compound & space group & case & theory & remark & result \\
\hline
PtSSe & - & I substituting for Se (site 3 of 4) in a sheet, 1 in 12 & TASK & doubtful & work function φ 4.47 eV \\
Rb2CuTaSe4(010) & Fddd & 17.3 Å film & HISS & - & calculated minimum direct band gap 2.762 eV \\
Mo2C & Pbcn & silicon-on-carbon substitution (SiC), 25% Si & LDA & - & density of states within about 0.4 eV of the Fermi energy 0.646 states/eV per atom \\
Mn2NiAl3 & P4/mmm & (110) surface, 7.8 Å film & HSE & - & work function φ 4.45 eV \\